First-principles data

tetragonal AlV₂S₄ (I4₁md, no. 109) | a study of an altermagnet's splitting in HSE06 (with r²SCAN's k-mesh correction) | mean altermagnetic splitting in HSE06: 0.053 eV